Calculated properties

PtLaBa2 (P4/nmm, no. 129) | r2SCAN | magnetic moment: 0.0 μB/atom
Y3Cu2 (Cmmm) | r2SCAN+rVV10 | magnetic moment: 0.0 μB/atom
beta-LaSc3(BO3)4 (R32) | r2SCAN | magnetic moment: 0.0 μB/atom
schafarzikite-type ZnSb2O4 | HSE06 | magnetic moment: 0.0 μB/atom
Mg2HgSe3 (Cc) | r2SCANh | magnetic moment: 0.0 μB/atom
ilmenite KSbO3 | rev-vdW-DF2 | magnetic moment: 0.0 μB/atom
NiAl3 (Pnma) | r2SCAN | magnetic moment: 0.0 μB/atom
ordered CuBSe1.5S0.5 (C2, no. 5) | r2SCANh | magnetic moment: 0.0 μB/atom